Calculated properties

bare (10-10) face of AlN, surface Al atom (bonded to 3 N, and to F of the adsorbate; 0.1 Å above the adsorbate-free surface's top heavy atom; one of 2 alike) beside reacted BF3 (split into BF2 (on Al and N) and F (on Al)), coverage 1.08 per nm²; r2SCAN ΔSCF on r2SCAN+rVV10 geometries (remark: its lab check passed, but had no case like this; other products may be lower); core-level Al 2p3/2 binding-energy shift (relative to the substrate's own line) 0.93 eV; initial-state part of the Al 2p3/2 shift (relative to the substrate's own line) 0.40 eV; final-state (screening) part of the Al 2p3/2 shift (relative to the substrate's own line) 0.53 eV